DFT results

hydroxylated (101) face of α-cristobalite SiO2 with 4.9 OH nm⁻² present as single silanols, band of the O-H stretch of weakly hydrogen-bonded OH bonded to Si (2 modes per cell) at the reacting site after the step In-O-H* + HfCl4 → In-O-HfCl3* + HCl (earlier: InMe3 binds at O-H and loses Me as CH4, then H2O replaces the grafted group's Me with OH, releasing CH4 (twice)), supercell cross-section 1.6 nm² | r²SCAN+rVV10 (remark: not checked against measurements; the product may have lower forms) | infrared band strength per cell for out-of-plane polarisation 100 km/mol